At the DFT (r2SCAN) level, Sm2OSeF2 in P63/m shows a Sm 5d PDOS per atom integrated over occupied states of 1.3, an occupied Sm 5d band center relative to the valence band maximum of -3.64 eV, an O 2p PDOS per atom integrated over occupied states of 4.9, an occupied O 2p band center relative to the valence band maximum of -2.70 eV, a Se 4p PDOS per atom integrated over occupied states of 4.8 and an occupied Se 4p band center relative to the valence band maximum of -1.16 eV. According to DFT (r2SCAN), orthorhombic Sr5Mg2In in Pbam has an In 5s PDOS per atom integrated over occupied states of 1.7, a mean energy of the filled indium 5s states measured from the Fermi level of -5.09 eV, an In 5p PDOS per atom integrated over occupied states of 3.6 and a mean energy of the filled indium 5p states measured from the Fermi level of -0.99 eV. At the DFT (r2SCAN) level, Ba2MgAu3Sn4 in P-4m2 shows a Ba 5p PDOS per atom integrated over occupied states of 6.0, a mean energy of the filled barium 5p states measured from the Fermi level of -13.71 eV, an Au 5d PDOS per atom integrated over occupied states of 9.7, a mean energy of the filled gold 5d states measured from the Fermi level of -4.79 eV, a Sn 5s PDOS per atom integrated over occupied states of 1.7 and a mean energy of the filled tin 5s states measured from the Fermi level of -7.21 eV. According to DFT (r2SCAN), cubic Sr12Ga6Sn in Im-3 has a Ga 4s PDOS per atom integrated over occupied states of 1.5, a mean energy of the filled gallium 4s states measured from the Fermi level of -5.69 eV, a Ga 4p PDOS per atom integrated over occupied states of 3.0, a mean energy of the filled gallium 4p states measured from the Fermi level of -1.13 eV, a Sn 5s PDOS per atom integrated over occupied states of 1.8 and a mean energy of the filled tin 5s states measured from the Fermi level of -6.52 eV. According to DFT (r2SCAN), Ca2Zn3Si in Fmmm has a Zn 3d PDOS per atom integrated over occupied states of 10, a mean energy of the filled zinc 3d states measured from the Fermi level of -7.34 eV, a Si 3p PDOS per atom integrated over occupied states of 4.2 and a mean energy of the filled silicon 3p states measured from the Fermi level of -2.22 eV. At the DFT (r2SCAN) level, Gd3Ni5Al19 in Cmcm shows a Gd 5d PDOS per atom integrated over occupied states of 2.6, a mean energy of the filled gadolinium 5d states measured from the Fermi level of -2.53 eV, a Gd 4f PDOS per atom integrated over occupied states of 7.0, a mean energy of the filled gadolinium 4f states measured from the Fermi level of -5.09 eV, a Ni 3d PDOS per atom integrated over occupied states of 8.9 and a mean energy of the filled nickel 3d states measured from the Fermi level of -2.78 eV. At the DFT (r2SCAN) level, orthorhombic Rh5IrAl6 in Cmmm shows a Rh 4d PDOS per atom integrated over occupied states of 8.5, a mean energy of the filled rhodium 4d states measured from the Fermi level of -3.64 eV, an Ir 5d PDOS per atom integrated over occupied states of 8.2, a mean energy of the filled iridium 5d states measured from the Fermi level of -3.93 eV, an Al 3p PDOS per atom integrated over occupied states of 2.1 and a mean energy of the filled aluminum 3p states measured from the Fermi level of -5.02 eV. According to r2SCAN+rVV10, trigonal RbNaTaCl6 in P-31c has a Rb 4p PDOS per atom integrated over occupied states of 6.0, an occupied Rb 4p band center relative to the valence band maximum of -11.47 eV, a Ta 5d PDOS per atom integrated over occupied states of 3.3, a Cl 3p PDOS per atom integrated over occupied states of 5.5 and an occupied Cl 3p band center relative to the valence band maximum of -4.48 eV.